First-principles data

At the r2SCAN + SOC level, VScCsBr6 (space group P312, trigonal) shows an orbital moment per V atom (M ∥ c) of -0.008 μB and a μ_orb of V (spins ∥ [1 −1 0]) of -0.009 μB. At the r2SCAN level, AgK3 (space group Fm-3m, cubic) (remark: metallic, and in good metals electrons carry most of the heat) shows a B/G ratio of 4.20, a longitudinal sound velocity of 2.07 km s⁻¹, a shear wave velocity of 0.88 km s⁻¹, an average acoustic velocity of 1.00 km s⁻¹, a θD of 84 K and a minimum lattice thermal conductivity of 0.17 W m⁻¹ K⁻¹. At the r2SCAN level, Ba2ZnGa3 (space group Fmmm) shows a ρ × λ (worst axis) of 87.5 ×10⁻¹⁶ Ω m². According to r2SCAN+U, Mn3CuLa4O12 (space group P-1, triclinic) has an electronic DOS at the Fermi energy of 0.070 per eV per atom.